First-principles data

Task: estimate the r²SCAN molecular dynamics result for one impact of a neutral 15 eV Ar atom on F-terminated Si(100)-(2×1) (one F per dimer atom) (incident along the normal, on a line that passes 1.31 Å from Si 2.5 Å below the top and 0.63 Å from Si 3.9 Å below the top, slab at 0 K) (remark: not checked against measurements; one trajectory, not a mean).
Answer: residual broken-bond count in the slab 0.00

Q: What does r²SCAN molecular dynamics give for one impact of a neutral 25 eV He atom on bare W(100) surface (incident along the normal, on a line that passes 1.46 Å from W at the top and 1.59 Å from W at the top, slab at 0 K) (remark: not checked against measurements; one trajectory, not a mean)?
A: The number of the slab's bonds left broken (between the atoms that remain, after relaxing) is 0.00.

Q: What does r²SCAN molecular dynamics give for one impact of a neutral 4 eV Xe atom on bare Pt(111) (incident at 45° from the normal, on a line that passes 1.37 Å from Pt at the top and 0.74 Å from Pt at the top, slab at 0 K) (remark: not checked against measurements; one trajectory, not a mean)?
A: The residual broken-bond count in the slab is 0.00.